* PbScIO₆ (No. 149): DFT-PBEsol calculated band gap 1.69 eV
* MnSc₂Mg (110) surface (No. 123), film thickness 8.9 Å: DFT-HSE06 calculated band gap 0.00 eV
* TiTaMoIr, (110) film, about 9 Å thick, with Co for the outermost Ir: DFT-HSE06 calculated band gap 0.00 eV
* Tl₄C₂Se₅S (No. 1): mBEEF calculated band gap 1.66 eV
* Ag₃Ti₂ (100) surface (No. 129), film thickness 6.7 Å: DFT-PBEsol calculated band gap 0.00 eV
* Al₂InAs₃ (No. 31): DFT-PBEsol calculated band gap 0.79 eV
* RuCo2Ni2 (C2/m): AM05 calculated band gap 0.00 eV
* SnCd₂S₂Se (11-20) surface (No. 156), film thickness 7.9 Å: HISS calculated band gap 1.54 eV
* Ga₂B₂As₃Sb (No. 1): DFT-r2SCAN (remark: doubtful: the gap is so narrow that the bands may be crossed or inverted) calculated band gap 0.04 eV
* Zn₄Pt₅Sc (110) surface (No. 123), film thickness 4.1 Å: DFT-PBEsol calculated band gap 0.00 eV
* GaSbSe2Te (P3m1): r2SCAN+rVV10 calculated band gap 0.00 eV
* Cd₄MgSe₅ (100) surface (No. 82), film thickness 14.4 Å: DFT-HSE06 calculated band gap 1.48 eV
* Sn5SSe4 (C2/m), (100) surface, 18.1 Å film: MS2 (remark: doubtful: the cells may differ in a second way, such as a distortion that only some of them made, so their differences needn't come from the stated change) calculated band gap 0.00 eV
* BiLuO₃ (100) surface (No. 62), film thickness 6.1 Å: HISS+SOC calculated band gap 3.71 eV
* YCr2CoC (P4/mmm): DFT-PBEsol calculated band gap 0.00 eV
* In₂Te₃ (10-11) surface (No. 167), film thickness 6.1 Å: HSEsol calculated band gap 1.21 eV; vs measured: bulk In2Te3 (F-43m): band gap 1.04 eV (298 K, indirect)